Task: estimate the result of a mean-field microkinetic model on optB88-vdW//rev-vdW-DF2 (worse than guessing on published processes) for thermal NiCp2/CH3CH2I/H2 ALD of Ni on Ni(111) (doses: 10 Pa for 2 s then 100 Pa for 10 s then 100 Pa for 10 s, with 5 s purges) (remark: this model missed its lab check; the model has no sink for the precursor's carbon, so any that stays limits growth; no growth of Ni, with solid C favoured; that may be false, as this functional puts deposition too far uphill).
Answer: net growth per cycle (GPC) of Ni at 100 °C 0.12 atoms/nm²

Task: estimate the result of a mean-field microkinetic model on rev-vdW-DF2 (worse than guessing on published processes) for thermal ALD of NiSi on Ni/Si-terminated NiSi(010) (axes b < a < c) from NiCp2, then SiHCl3, then H2 (doses: 10 Pa for 2 s then 100 Pa for 10 s then 100 Pa for 10 s, with 5 s purges) (remark: this model missed its lab check; growth from the precursor alone may be false; the model has no sink for the precursor's carbon, so any that stays limits growth; some by-products' volatility is assumed; saturation is unsure, as dense layers rebuild the surface; no growth of NiSi, with solid C favoured; that may be false, as this functional puts deposition too far uphill; not yet steady; a gap in growth may be false, as a full layer can jam in the model).
Answer: net growth per cycle (GPC) of Ni at 200 °C 0.0095 atoms/nm², net growth per cycle (GPC) of Si at 200 °C 0.00 atoms/nm², net growth per cycle (GPC) of Ni at 300 °C 0.012 atoms/nm² and net growth per cycle (GPC) of Si at 300 °C 0.0060 atoms/nm²